DFT results

- amorphous In-Ga-O with In:Ga = 1:1, O atom (bonded to 2 In and 2 Ga; 2.88 Å from the defect) at interstitial H (charge -1; as H on metal; nearest metals Ga at 1.6 Å, Ga at 2.0 Å, Ga at 2.8 Å, In at 3.2 Å and In at 3.2 Å): LAK on r2SCAN geometries (remark: such values missed their lab check; a learned potential made the glass; usually not the lowest form at this charge) quadrupole coupling C_Q of ¹⁷O 0.59 MHz
- Y-doped wurtzite GaN with Y on 33.3% of cation sites, (0001) film, biaxial strain ε = -1%, one quasi-random cation arrangement in a Ga<sub>32</sub>Y<sub>16</sub>N<sub>48</sub> cell: DFT-LDA (remark: the same calculation in r2SCAN+rVV10 missed its lab check) optical permittivity perpendicular to c 6.45, optical permittivity along c 6.52
- Ru (P6<sub>3</sub>/mmc), kink in the alternating A- and B-type close-packed steps on the (0001) surface, unreconstructed, from vicinal (-1 3 -2 18), kink spacing 6.7 Å, terrace width 8.4 Å, averaged over A and B steps and over Ru atoms with coordination number 9 (cutoff 3.15 Å): GGA-PBEsol outward displacement from the bulk site (normal to the vicinal surface) -0.08 Å, mean change in its bond lengths from the bulk -1.4 %, centre of its occupied d states (relative to the Fermi level) -2.84 eV
- c-BP, Si interstitial (Si<sub>i</sub>), charge state +2: r²SCAN on-site force constant of Si (in any direction) 16.0 eV/Å²
- gaseous Ru(CO)4(SMe2), name: tetracarbonyl(dimethyl sulfide)ruthenium: ωB97X-D3(BJ) zero-point energy 3.047 eV
- fluorinated wurtzite ZnO(10-10), with 11.9 F per nm², Cl atom (in Cl3Hf; bonded to Hf) of reacted HfCl4 (split into Cl3Hf (on F, O and Zn) and Cl (on Zn)), adsorbed at a surface density of 0.75 × 10¹⁴ per cm²: r2SCAN on r2SCAN+rVV10 geometries (remark: the surface is metastable, as it has a lower form; other products may be lower) Bader charge of Cl (ground state) -0.60 e, Bader charge of Cl (with the core hole, counting its charge) 0.11 e, adsorbate's gain of Bader electrons with the core hole (which overstates the charge transfer) 0.27
- isolated neutral Ge–Pt atom pair, lowest electronic state obtained, classical binary collision, repulsive part of the potential only, energy in the centre-of-mass frame: scalar-relativistic CCSD(T) (remark: not checked against measurements) momentum-transfer cross section (at 100 eV) 4.65 Å², momentum-transfer cross section (at 300 eV) 3.08 Å²
- MoI<sub>3</sub> (P6<sub>3</sub>/mcm): optB88-vdW//rev-vdW-DF2 (remark: not checked against measurements; has imaginary modes; open d shells are described poorly without a U) harmonic free energy of formation at 200 °C (from solid Mo and I2 gas at 1 bar) -0.268 eV/atom, harmonic free energy of formation at 300 °C (from solid Mo and I2 gas at 1 bar) -0.211 eV/atom, harmonic free energy of formation at 400 °C (from solid Mo and I2 gas at 1 bar) -0.155 eV/atom
- amorphous Ga-Zn oxide (Ga:Zn = 5:1), O atom (bonded to 3 Ga; 3.68 Å from the defect) at interstitial H (charge -1; as H on metal; nearest metals Ga at 1.5 Å, Ga at 2.0 Å, Ga at 3.2 Å, Zn at 3.3 Å and Ga at 3.6 Å): r²SCAN (remark: such values missed their lab check; a learned potential made the glass; usually not the lowest form at this charge; includes a lasting rearrangement of the glass) quadrupole coupling C_Q of ¹⁷O 5.33 MHz, field-gradient asymmetry η 0.38
- methylated a-SiO<sub>2</sub> slab modeling SiOCH, bearing 2.8 Si-CH<sub>3</sub> groups and 1.4 OH groups per nm², reaction O-H* + MoCp2H2 → O-MoH2(C5H5)* + CpH (MoCp2H2 = bis(cyclopentadienyl)dihydridomolybdenum), lateral cell area: 1.45 nm²: optB88-vdW//r2SCAN+rVV10 (remark: not checked against measurements; one patch of a glass that a learned potential made; the slab may have a lower form) reaction energy (from the separated reactants to the adsorbed products) -0.51 eV, reaction energy (from the separated reactants to the separated products) 0.95 eV, reaction energy (from the separated reactants to the separated products, with the surface annealed) 0.68 eV, desorption energy of the gaseous product 1.46 eV
- interstitial H in amorphous InGaZnO4 (cooled at 3 K/ps), 168-atom sample no. 2, Fermi level at the conduction band minimum, against ½H2: HSE06 (relaxed in HSE06) (remark: a learned potential made the glass; not checked against measurements) formation energy at the most stable site (charge +1) -0.93 eV, formation energy at the most stable site (charge -1, counting only the hydride at -1) 0.88 eV, formation energy at the most stable site (charge -1, as a hydroxyl beside two trapped electrons) 0.45 eV
- polar orthorhombic HfO<sub>2</sub> (space group 29) with cation-site B at 12.5% and compensating O vacancies on 3.12% of the O sublattice, stress-free, one Hf<sub>28</sub>B<sub>4</sub>O<sub>62</sub> SQS, most favourable unconstrained ferroelectric reversal path identified in a cell of 32 f.u.: HSE06 on r2SCAN+rVV10 geometries (remark: not checked against measurements; the saddle is unconfirmed) switching barrier 49.6 meV per formula unit
- 2×1-reconstructed (001) face of Si<sub>0.25</sub>Ge<sub>0.75</sub> otherwise covered with hydrogen, gain peak (mostly the symmetric Ge-H stretch of GeH3 bonded to Si) in the infrared difference spectrum (after less before, reacting groups only, field normal to the surface, 20 cm-1 line width) of the step Ge2H6(g) → GeH3* + GeH3* (at the two atoms of one dimer (bare Si and bare Si)), lateral cell size 2.5 nm²: r2SCAN+rVV10 (remark: not checked against measurements; this method's intensities are noisy on Si and Ge, and weak ones by twofold or more; the product may have lower forms) infrared intensity gained (per cell, as that of one line of the same height) 60 km/mol
- gas-phase reaction Al(EtCp) → AlH + cyclo[C(CHCH3)CHCHCHCH]: transition-state theory on PBE0-D3(BJ) with Lindemann falloff (remark: the same calculation in ωB97M-V missed its lab check on main-group rates; the saddle lies below the separated products) log10 of an upper bound on the rate constant in s⁻¹ (300 °C, in 100 Pa of N2) -9.5
- bond scission in CCN* to give CN* and a carbon adatom on the Si-terminated IrSi(011) facet (axes ordered b < a < c): r2SCAN+rVV10//rev-vdW-DF2 (remark: not checked against measurements) reaction energy (each species adsorbed separately) 0.68 eV
- HfZrO4 (Pc), interstitial H next to interstitial H, polar orthorhombic phase, Hf and Zr in alternate (001) planes, charge -1, spin 1/2, about C1 symmetry, nucleus: Zr with 7 O at 2.06 to 2.33 Å and 1 H at 2.22 Å, 3.71 Å from the atom with the most spin: HSE (remark: hardly checked against measurements for such a metal; this charge is never the stable one; the orbital term is left out, and may be large; the isotropic part lacks core polarization) axial ⁹¹Zr hyperfine coupling b (A∥ = a + 2b) -6.20 MHz
- product adduct in the gas-phase ligand-exchange reaction of In(CH3)3 with AlCl3 to give In(CH3)2Cl and Al(CH3)Cl2, multiplicity: singlet: ωB97M-V//ωB97X-D3(BJ) (remark: not checked against measurements) enthalpy at 298 K relative to the separated reactants -165.0 kJ/mol
- Ni(C<sub>6</sub>H<sub>5</sub>O<sub>7</sub>)(OH)(H<sub>2</sub>O)<sub>2</sub>²⁻ ion in water solution, octahedral, triplet, ligand bound by 1 alcohol OH and 2 carboxyl O, protonated at coordinated alcohol O; ligand, in any protonation state: citrate: B3LYP-D4/C-PCM with no outer waters highest harmonic wavenumber 3829 cm-1
- beta-Ga2O3 (C2/m), As on O's site, threefold (two tetrahedral Ga neighbors) O site, charge +1, no free-carrier scattering, 1e20 defects/cm³: HSE06 (partly with r2SCAN force constants) + T-matrix and Boltzmann transport (remark: the same calculation in r2SCAN missed its lab check on dopants that give free carriers; the defect's scattering is probably a little low; the longest shear waves are probably too slow) mean phonon-defect scattering rate from the force-constant change alone (1 THz) 0.46 ns⁻¹
- adsorbed CH<sub>3</sub>C(CH)CH on ε-TaN(10-11) (N termination): optB88-vdW//rev-vdW-DF2 (remark: the same calculation in rev-vdW-DF2 missed its lab check) formation energy (against CH4(g) and H2(g)) 2.24 eV
- ZrO<sub>2</sub>:(La,Ta) in the polar Pca2₁ phase, on 6.25% and 6.25% of cation sites respectively, zero pressure, one Zr<sub>28</sub>La<sub>2</sub>Ta<sub>2</sub>O<sub>64</sub> SQS: GGA-PBEsol (remark: not checked against measurements) Hill bulk modulus 198 GPa, Hill shear modulus 96 GPa
- GaAs, vacancy-vacancy pair (VAs–VGa), charge -1, spin 1/2, about Cs symmetry, nucleus: Ga with 4 As at 2.45 to 2.47 Å, 4.07 Å from the atom with the most spin: HSE (remark: this charge is never the stable one; the isotropic part lacks core polarization) isotropic ⁶⁹Ga hyperfine coupling a 86.2 MHz, axial ⁶⁹Ga hyperfine coupling b (A∥ = a + 2b) 5.47 MHz
- Bi-substituted InAs (F-43m, 3.12% Bi occupancy on the As site, 5.6×10²⁰ cm⁻³), periodic dopant array, charge state q = 0, cell fixed to the undoped r2SCAN+rVV10 lattice, no SOC: LAK on r2SCAN geometries (remark: the same calculation in HSE06 missed its lab check) theoretical change in the band gap on doping (between the host-like band edges) -0.062 eV
- polar orthorhombic Hf<sub>0.5</sub>Zr<sub>0.5</sub>O<sub>2</sub> (space group 29) with cation-site Eu at 6.25% and compensating O vacancies on 1.56% of the O sublattice, zero pressure, one Hf<sub>15</sub>Zr<sub>15</sub>Eu<sub>2</sub>O<sub>63</sub> SQS: r²SCAN (remark: not checked against measurements) mean optical permittivity 4.82
- Mo (110), bare, reaction MoO2(acac)2 → C10H13MoO6* + H* (by C-H scission; MoO2(acac)2 = bis(acetylacetonato)dioxomolybdenum) at a full inhibitor layer of aniline (bound by aniline → C6H6N* + ½ H2; 2.6 per nm²), A = 1.54 nm², P = 10 Pa: transition-state theory on r2SCAN+rVV10 (remark: not checked against measurements; with estimated vibrations) log10 of the prefactor of the reaction from the adsorbed state in s⁻¹ (250 °C) 9.4, log10 of the rate constant of the reaction from the adsorbed state in s⁻¹ (250 °C) -3.3
- AlAs, C substitutional on Al (CAl): r2SCAN with HSE06 band edges (remark: this method missed its lab check) highest stable charge 1 e, lowest stable charge -1 e
- entrance-channel complex of the gas-phase NbBr5 + AlCl3 → NbBr4Cl + AlBrCl2 exchange reaction, multiplicity: singlet: PBE0-D3(BJ)//ωB97X-D3(BJ) (remark: not checked against measurements) enthalpy at 298 K relative to the separated reactants -61.5 kJ/mol
- isolated neutral Sr–Ag atom pair, lowest potential curve found, separated-atom asymptote set to zero: scalar-relativistic CCSD(T) (remark: not checked against measurements) interaction energy (0.45 Å apart) 3604.4 eV, interaction energy (0.5 Å apart) 2608.7 eV, interaction energy (0.6 Å apart) 1483.7 eV, interaction energy (0.7 Å apart) 895.0 eV, interaction energy (0.8 Å apart) 542.7 eV, interaction energy (0.9 Å apart) 328.0 eV
- β-Si<sub>3</sub>N<sub>4</sub>, B-C pair (BSi–CSi), charge +1, spin 1, about Cs symmetry, nucleus: Si with 4 N at 1.73 to 1.75 Å, 3.15 Å from the atom with the most spin, mean of 2 alike: DD-PBE0 on HSE06 geometries (remark: the isotropic part lacks core polarization) isotropic ²⁹Si hyperfine coupling a 3.14 MHz, axial ²⁹Si hyperfine coupling b (A∥ = a + 2b) -0.50 MHz
- amorphous In-Ga-O with In:Ga = 2:1, O atom (bonded to 2 In and 1 Ga; 2.80 Å from the defect) at interstitial H (charge -1; as a hydroxyl; nearest metals Ga at 2.4 Å, In at 2.4 Å, Ga at 2.4 Å, In at 2.7 Å and Ga at 2.7 Å): r²SCAN (remark: not checked against measurements; a learned potential made the glass; the structure isn't a minimum in HSE06; metals trap two of the electrons, and in HSE06 such forms are almost never as stable as charge +1; without the cell's charged background, about 0.2 eV higher per unit of positive charge; with the core hole its sign may differ) initial-state O 1s binding-energy shift (relative to its element's mean in the defect-free film) -0.53 eV, initial-state O 1s binding-energy shift (relative to the same atom without the defect) -0.29 eV
- reaction Rh(Me-amd)* + O* → Rh* + CH3NC(CH3)(O)NCH3* on Rh(111), Me-amd: N,N'-dimethylacetamidinate: harmonic transition-state theory on RPBE//rev-vdW-DF2 (remark: the saddle is only one stage's, and another may be higher; the barrier may be too low, as DFT didn't follow the whole path; DFT didn't follow the whole path) log10 of the forward rate constant in s⁻¹ (200 °C, per site at unit coverages) -0.5, log10 of the forward rate constant in s⁻¹ (300 °C, per site at unit coverages) 1.7, log10 of the forward rate constant in s⁻¹ (400 °C, per site at unit coverages) 3.2
- gaseous NiO(OH), name: hydroxooxonickel: r2SCAN-D4//ωB97X-D3(BJ) (remark: not checked against measurements) vertical ionization energy 10.46 eV, vertical electron affinity 2.68 eV, adiabatic electron affinity 2.72 eV, anion vertical detachment energy 2.79 eV